Computed values

formula & symmetry & case & method & remark & result \\
\hline
Rb$_{2}$CaBr$_{4}$ & C2/m, no. 12 & (0 0 1) face, 8.1 Å thick & DFT-LDA & - & EA 2.03 eV \\
L12-ordered Au$_{3}$Cu & - & Ge$_\text{Cu}$, 1 out of 8 & PET-MAD-S 1.6 (machine-learned potential) & - & substitutional energy 0.79 eV \\
TiNbNi & Ima2, no. 46 & (0 1 0) face, 12.1 Å thick & optB88-vdW & - & calculated E$_{gap}$ 0.00 eV \\
TlSe-type InGaSe2 & I4/mcm & - & WC & - & density of states within about 0.4 eV of the Fermi energy 0.146 states/eV per atom \\
Mg$_{14}$YSn & P-6m2, no. 187 & H$_\text{i}^{×}$, vs. pure elements, 32 atoms/cell & revTPSS & doubtful: it includes the strain energy of another functional's geometry & E$_{form}$ -0.43 eV \\
CsLiTeBr6 & P312 & - & BLYP+D3(BJ) & - & formation energy -1.37 eV/atom \\
Ti$_{2}$Fe & I4/mmm, no. 139 & (1 1 0) face, 8.3 Å thick & r2SCAN+rVV10 & - & workfunction 4.21 eV \\
Ag$_{2}$Al$_{6}$AsP$_{3}$Te$_{4}$ & Fmm2, no. 42 & - & HISS & doubtful: it includes the strain energy of another functional's geometry & ΔH$_{mix}$ relative to AgAl$_{3}$As$_{2}$Te$_{2}$ (P-4m2) and AgAl$_{3}$P$_{2}$Te$_{2}$ (P-4m2) 0.963 meV per atom \\